{"compound": "tetragonal CaIrSn3(100) surface", "space_group": "I4mm, no. 107", "system": "4.7 Å thick film", "method": "LDA", "theoretical band gap [eV]": 0.0}